Simulation summary

- conversion of H$_2$O$_2$ and Ge(SiH$_3$)$_4$ to H$_2$O and Ge(SiH$_3$)$_3$(OSiH$_3$) in an aqueous medium, undissociated molecules at 1 mol/L in pure water, no explicit solvent: PBE0-D3(BJ)/SMD//B3LYP-D4 (remark: checked against only a few measurements) Gibbs free energy change for the reaction at 25 °C -378.0 kJ/mol
- monolayer WS2, etch step Cl2(g) → Cl (held as an anion, near the surface but with no covalent bond to it) + Cl (on 1 S) (Cl2 breaking its Cl-Cl bond), 1.39 nm² cell: RPBE//r2SCAN+rVV10 (remark: not checked against measurements) intrinsic activation energy (relative to the adsorbed reactant) 1.76 eV, energy of the TS referenced to the separated reactants 1.80 eV, transition-state energy relative to the final state, E$_{TS}$ − E$_{FS}$ 0.01 eV, overall barrier (largest rise from any state to a later one) 1.80 eV